DFT results

We ran DFT (LDA) on ScCdAg2 [P4mm] and found that its electronic density of states near the Fermi level (within about 0.2 eV) is 0.661 states/eV per atom and its average vF is 4.005 10⁵ m/s.
When Ca2ScAg3 [P4/mmm] is calculated with r²SCAN+D3(BJ)+SOC, the electronic density of states near the Fermi level (within about 0.2 eV) is 0.687 states/eV per atom.
When NiCuGa [Amm2] is calculated with rVV10, the electronic density of states near the Fermi level (within about 0.2 eV) is 0.398 states/eV per atom.
When BaAuSi [P63/mmc] is calculated with BLYP, the electronic density of states near the Fermi level (within about 0.2 eV) is 0.833 states/eV per atom.
We ran BLYP on PdAuCoSn2 [P3m1] and found that its electronic density of states near the Fermi level (within about 0.2 eV) is 0.717 states/eV per atom.
We ran rev-vdW-DF2 on TaNbCSn [P-3m1] and found that its electronic density of states near the Fermi level (within about 0.2 eV) is 0.408 states/eV per atom.
When Mg2NiAu4 [I4/mmm] is calculated with TM, the electronic density of states near the Fermi level (within about 0.2 eV) is 0.295 states/eV per atom.
We ran v2-sregTM on YScPt4Al2 [P-6m2] and found that its electronic density of states near the Fermi level (within about 0.2 eV) is 0.542 states/eV per atom.